Simulation summary

With DFT-r2SCAN, we obtain for VW$_{3}$ [Cmmm] a volume of 15.3 Å³/atom.